DFT results

We ran DFT (PBE) on WSiC2 (P3m1) (+1.2% biaxial strain in the (10-10) plane) and found that its V/N is 11.9 Å³/atom.
When SbBP₂ (R3m) is calculated with PET-OMat-S (machine-learned potential), the lowest zone-center optical phonon frequency (negative if imaginary) is 89.09 cm^-1.
When GeSiAs₂O (Cc) (-3.6% biaxial strain in the (100) plane) is calculated with HSE06@PBE (remark: doubtful: the step to a band edge, which was taken from another method's bands, may not hold here), the theoretical minimum direct band gap is 1.369 eV.
When Fe₂Ni (I4/mmm) (-0.8% biaxial strain in the (001) plane) is calculated with MACE-MPA-0 (machine-learned potential), the V/N is 11.5 Å³/atom.